TaSe2 (P-6m2), Mg substituting for Ta (site 3 of 3), 1 in 16 by r2SCAN+D3(BJ) -> lattice parameter along the a axis 3.459 Å, lattice constant c 25.70 Å, doped-site bond distance d_avg, averaged over the 6 nearest neighbours 2.669 Å, per-atom volume change ΔV/V_0 0.693 %